an isolated pair of neutral Li and Xe atoms, lowest electronic state found, relative to the separate atoms by scalar-relativistic MP2 (remark: not checked against measurements) => interatomic potential at 1.5 Å 9.085 eV, interatomic potential at 1.6 Å 6.459 eV, interatomic potential at 1.8 Å 3.233 eV, interatomic potential at 2 Å 1.623 eV, interatomic potential at 2.2 Å 0.838 eV, interatomic potential at 2.4 Å 0.461 eV
H_ads on free-standing monolayer puckered GeS by rev-vdW-DF2 (remark: not checked against measurements) => binding energy of the free neutral atom to the sheet (positive if bound) 1.26 eV
(001) face of bare monoclinic WO₃, ordered monolayer of the carboxylic acid C13H10O2 (R-COOH → RCOO* + H*, R = biphenyl-4-yl, H* on a surface anion), 1.84 molecules per square nanometre, with 1 in the computational cell by rev-vdW-DF2 (remark: not checked against measurements; protons moved, so the layer isn't quite the equation's product) => per-molecule reaction energy ΔEr (from the uncoated surface and gaseous reactant, ΔEr < 0 favorable) -1.65 eV, monolayer formation energy per unit area from the uncoated surface and the gas (negative if favourable) -3.0 eV/nm²
gadolinium-doped wurtzite AlN (8.33% of cation sites), fully relaxed Al₄₄Gd₄N₄₈ supercell, one special quasi-random structure by r2SCAN+rVV10 => Al effective coordination number 4.0, d_mean(Al), bond length 1.900 Å, Gd effective coordination number 4.1, d_mean(Gd), bond length 2.219 Å, N effective coordination number 3.8, d_mean(N), bond length 1.907 Å
gas-phase reaction Al(Me-amd)(CH3)2 → Al(Me-amd)(CH3) + CH3, Me-amd: N,N'-dimethylacetamidinate by ωB97M(2)//PBE0-D3(BJ) (remark: not checked against measurements) => ΔHr(T = 298 K) 362.1 kJ/mol
(Li, Hf)-codoped w-AlN with Li on 2.08% and Hf on 4.17% of cation sites, unstressed single-domain crystal, disorder represented by a single Al₄₅Hf₂LiN₄₈ quasirandom cell by r2SCAN+rVV10 (remark: not checked against measurements) => elastic stiffness constant C11 382 GPa, elastic stiffness constant C12 139 GPa, elastic stiffness constant C13 113 GPa, elastic stiffness constant C33 340 GPa, elastic stiffness constant C44 116 GPa
aluminum- and antimony-doped TiO₂ anatase (4 Al and 4 Sb in place of titanium in 8 formula units), most stable of the configurations tested, unstressed by LDA (remark: the same calculation in r2SCAN+rVV10 missed its lab check; these methods wrongly put other TiO2 phases below rutile) => total energy referenced to the rutile polymorph 227.0 meV per formula unit
unsupported 5-cation-layer slab model of the (100) surface of cubic fluorite CeO₂ (Fm-3m), clean surface by r2SCAN on r2SCAN+rVV10 geometries (remark: not checked against measurements) => surface energy σ (mean of both faces) 1.66 J m⁻², energy relative to the bulk cubic (fluorite, Fm-3m) phase 611.5 meV per cation, magnitude of the vacuum-level offset between the two faces 0.01 eV
the reaction Al(Me-amd)I* → AlI* + Me-amd* on Al/Ni-terminated NiAl(110), Me-amd: N,N'-dimethylacetamidinate by harmonic transition-state theory on r2SCAN+rVV10//rev-vdW-DF2 (remark: the same calculation in rev-vdW-DF2 missed its lab check on barriers; only an estimate, as no saddle converged) => log10 of the rate constant of the forward reaction in s⁻¹ at 200 °C 5.9, log10 of the rate constant of the forward reaction in s⁻¹ at 300 °C 6.9, log10 of the rate constant of the forward reaction in s⁻¹ at 400 °C 7.5, log10(k_rev/s⁻¹) at 300 °C, per site at unit coverages 12.3
coincidence interface of Cu(111) with Ti-terminated TiN(111), lattices matched 4:3 by surface cells, in-plane rotation 30°, TiN lattice strained to fit by -2.4% and -2.4% by PBEsol (remark: not checked against measurements; an idealized interface) => work of separation on the Cu side of the interface, with the Cu interfacial layer left behind 3.12 J m⁻²
GaF3(01-12) at its fivefold site, reaction Ga* + 3 F* + 2 Si(CH3)3(OCH3)(g) → Ga vacancy + GaF(OCH3)2(g) + 2 SiF(CH3)3(g) at a top Ga atom (originally bonded to 5 F), 2.01 nm² cell by RPBE//r2SCAN+rVV10 (remark: r2SCAN+rVV10 missed its lab check on which materials etch) => overall reaction energy, normalized per atom removed 1.62 eV
alpha-quartz silica in P3₂21, fluorine–boron defect pair (Fᵢ–B_Si), charge -1, spin 1/2, about C1 symmetry, nucleus: Si with 5 O at 1.64 to 1.84 Å, 1.84 Å from the atom with the most spin by DD-PBE0 on HSE06 geometries => atomic spin population (Voronoi partitioning) -0.016 electrons
O vacancy at the 180° domain wall on (010) in polar orthorhombic (Pca2₁) HfO₂, with the tetragonal pattern kept and the polar layers in register, at -1% biaxial strain across the polar axis, charge +2, defect at (0.25, 0.25, 0.25) of the non-polar parent's cell, 4-fold O site, one defect per 53 Å² of wall by r2SCAN on r2SCAN+rVV10 geometries (remark: not checked against measurements; the wall slides freely from some places; the wall is held partway through a step, so it depends on the defects' spacing; uncorrected for its images' field, which can attract the wall) => defect–wall interaction energy, with attraction counted as positive 0.810 eV
wurtzite beryllium oxide in P6₃mc, nickel substituting for beryllium (NiBe) by r2SCAN => r_min(Ni–O), charge state q = +2 1.80 Å, Ni dopant offset from the lattice site at q = +2 0.27 Å, r_min(Ni–O), charge state q = +1 1.80 Å, Ni dopant offset from the lattice site at q = +1 0.05 Å, r_min(Ni–O), charge state q = 0 1.87 Å, Ni dopant offset from the lattice site at q = 0 0.12 Å
gaseous MoCp(CO)⁺, triplet, cation of: carbonyl(cyclopentadienyl)molybdenum by r2SCAN-D4//ωB97X-D3(BJ) (remark: the singlet is spin-contaminated, so the true gap is probably about twice this) => singlet–triplet splitting ΔEST (singlet minus triplet, no ZPE) 0.28 eV
low-density a-InGaZnO₄ (ρ = 4.75 g/cm³), O atom (bonded to 3 In and 1 Ga; to 2 In and 1 Ga without the defect; 2.83 Å from the defect) at interstitial H (charge -1; as H on metal; nearest metals In at 1.7 Å, Zn at 3.2 Å, Ga at 3.4 Å, Ga at 3.7 Å and Zn at 3.8 Å) by LAK on r2SCAN geometries (remark: such values missed their lab check; a learned potential made the glass; usually not the lowest form at this charge) => ¹⁷O C_Q -2.92 MHz
cubic zinc-blende Al₀.₇₅Sc₀.₂₅N with 12.5% of the cations substituted by In, fully relaxed Al₃₀Sc₁₂In₆N₄₈ supercell, one special quasi-random structure by r2SCAN+rVV10 => N effective coordination number 3.8, d_mean(N), bond length 1.959 Å
Ge (Fd-3m) with B on 0.463% of the Ge sites (2.0×10²⁰ cm⁻³), periodic array of neutral dopants, at the undoped r2SCAN lattice, no spin-orbit coupling, conduction band edge taken at L by LAK on r2SCAN geometries (remark: not checked against measurements) => distance of EF below the VB edge (undoped host, equal number of holes, jellium countercharge) 0.150 eV
the gas-phase reaction PdCl2(cod) → PdCl2 + cod, cod: 1,5-cyclooctadiene by ωB97M-V//PBE0-D3(BJ) (remark: not checked against measurements; unsure, as CCSD(T) disagrees; spin-orbit coupling is treated only roughly) => bond dissociation enthalpy, ΔH_298 263.3 kJ/mol, Gibbs free energy of reaction at 298 K and 1 bar 205 kJ/mol, Gibbs free energy of reaction at 500 K and 1 bar 166 kJ/mol, Gibbs free energy of reaction at 700 K and 1 bar 128 kJ/mol
the gas-phase dissociation Ir(hfac)(CO)2⁻ → Ir(CO)2⁻ + hfac, hfac: hexafluoroacetylacetonato by ωB97M-V//ωB97X-D3(BJ) (remark: not checked against measurements) => dissociation energy D_0 4.95 eV
free-standing (1̄11) slab of monoclinic (P21/c) Hf₀.₅Zr₀.₅O₂ with 6 cation layers, Hf and Zr in alternate planes, bare, doped with 1 La for Hf and 1 interstitial H per 44 Å² cell, dopants in the middle layers by r2SCAN on r2SCAN+rVV10 geometries (remark: not checked against measurements) => doping reaction energy (reactants: H₂O and hexagonal La₂O₃, by-product: monoclinic HfO₂) 0.891 eV per La, absolute change on doping in the vacuum-level difference between the two faces 0.65 eV
Mo in Im-3m, free-standing 0.47 nm thick (100) film, 3 atomic layers, 300 K, current along [001] by RPBE on rescaled r2SCAN geometries (remark: not checked against measurements) => ballistic electrical conductance per unit transverse length 8.92 G₀/nm, Sharvin conductance per unit area 1.45 ×10¹⁵ S/m², Sharvin conductance per unit area relative to the bulk value 1.16, conductivity relative to bulk at the same constant relaxation time 0.756, ratio of majority-spin to total ballistic conductance 63 %
the reaction NHNH* → 2 NH* on Ru(10-15) by rev-vdW-DF2 => breaking N–N bond length in the transition state 1.99 Å, modulus of the imaginary harmonic frequency of the transition structure on a rigid slab 444 cm⁻¹, total net Bader charge of the adsorbed species in the TS geometry -0.90 e, zero-point energy contribution to the forward activation barrier -0.11 eV
an O vacancy near the interface of HfO2/SiO2 on Si(110), 1.5 Å into the amorphous HfO2 from interface 2, the first interface of SiO2 with HfO2, at a site bonded to 3 Hf by r2SCAN (remark: one site in one model; one charge is only metastable; a lower structure may be missing; the same calculation in HSE06 missed its lab check) => +2/+1 trap level above the silicon valence band edge -0.06 eV
Ge (Fd-3m) with Te on 1.85% of the Ge sites (8.1×10²⁰ cm⁻³), periodic array of neutral dopants, at the undoped r2SCAN lattice, no spin-orbit coupling, conduction band edge taken at L by r2SCAN (remark: the same calculation in HSE06 missed its lab check; the band edge that is followed isn't the host's outermost in this method) => computed shift in band-gap energy when the undoped host is given as many electrons, balanced by a uniform positive background charge -0.014 eV
gaseous CHF2I, name: difluoroiodomethane by B2GP-PLYP-D3(BJ)//ωB97X-D3(BJ) (remark: not checked against measurements; an electronic state is unsure) => E(neutral) − E(anion) at the optimised anion geometry (weakly bound fragments) 3.36 eV
Ni adatom on Al-terminated D513 Ni2Al3(0001), bulk-truncated surface, most stable termination by r2SCAN (remark: not checked against measurements; this ideal face wouldn't be stable in equilibrium) => effective formation energy (stoichiometric bulk reference, 300 °C) 0.78 eV
the gas-phase reaction ZnMe(O2CH) → ZnMe + O2CH by ωB97M-V//PBE0-D3(BJ) (remark: not checked against measurements) => bond dissociation enthalpy, ΔH_298 452.0 kJ/mol, Gibbs free energy of reaction at 298 K and 1 bar 405 kJ/mol, Gibbs free energy of reaction at 500 K and 1 bar 371 kJ/mol, Gibbs free energy of reaction at 700 K and 1 bar 337 kJ/mol
gaseous CH3NCHC(CH2)OH by PBE0-D3(BJ) => nearest-neighbor C-H distance 1.080 Å, r_max(C–H) 1.10 Å, shortest C-C distance 1.330 Å, largest C-C bond distance 1.46 Å, bond length d(C–O) 1.34 Å, bond length d(O–H) 0.97 Å
bare W(110), surface W atom (bonded to 10 W, and to O of the adsorbate; 0.3 Å above the adsorbate-free surface's top heavy atom) beside reacted Si(OEt)4 (split into C6H15O3Si (on W) and C2H5O (on W)), coverage 0.88 per nm² by PBEsol ΔSCF on r2SCAN+rVV10 geometries (remark: its lab check passed, but had no case like this; other products may be lower) => W 4f7/2 core-electron binding energy (CEBE) from EF on a scale anchored to one measured line 31.83 eV, ΔBE(W 4f7/2) vs. the substrate peak 0.44 eV
4H-silicon carbide in P6₃mc, fluorine–boron defect pair (Fᵢ–B_C), most stable configuration of each charge state by r2SCAN (remark: one charge would lose its carrier to a band; not checked against measurements) => trap level Et − Ev (2+/+) -0.07 eV, pressure coefficient of the (+2/+1) transition level relative to the valence band maximum 1 meV/GPa, pressure coefficient of the (+2/+1) transition level relative to the conduction band, as depth below the CBM 1 meV/GPa
reaction Rh(cod)(Cp)* + O* → Rh(Cp)* + cyclo[CH(O)CH2CH2CHCHCH2CH2CH]* on Rh(111), cod: 1,5-cyclooctadiene by harmonic transition-state theory on RPBE//rev-vdW-DF2 (remark: the path may rise further; only an estimate, as no saddle converged) => log10 of the forward rate coefficient in s⁻¹ per surface site at 200 °C, for unit coverages of the reactants -5.4, log10 of the forward rate coefficient in s⁻¹ per surface site at 300 °C, for unit coverages of the reactants -2.3, log10 of the forward rate coefficient in s⁻¹ per surface site at 400 °C, for unit coverages of the reactants -0.2, log10(k_rev/s⁻¹) at 300 °C, per site at unit coverages -1.4